Calculated properties

According to HSE06 on r²SCAN geometries, an In atom (neighbours O at 2.12, 2.19, 2.20, 2.21 and 2.26 Å; H at 2.06 Å; nearest metal In at 3.22 Å; 2.06 Å from the defect) at interstitial H (charge -1; as H on metal; nearest metals In at 2.1 Å, In at 2.1 Å, Zn at 2.7 Å, Ga at 2.7 Å and In at 2.7 Å) in non-crystalline InGaZnO₄ (remark: such values missed their lab check, which had only other elements; a learned potential made the glass; usually not the lowest form at this charge; the sign means little, as η is near 1) has a quadrupole coupling constant C_Q of ¹¹⁵In of 146 MHz and an asymmetry parameter η of the electric field gradient tensor of 0.94.